DFT results

(103)-oriented Pd13B2 surface in P-1, No. 2 / RPBE (remark: on (103)) / activation barrier Ea for dissociating gaseous O2 on the surface, calculated with the RPBE functional: 0.00 eV
(100)-oriented rock-salt columbium carbide surface in Fm-3m, No. 225 / RPBE (remark: on (100), with the saddle 1.36 eV below the gas) / activation barrier Ea for dissociating gaseous O2 on the surface, calculated with the RPBE functional: 0.00 eV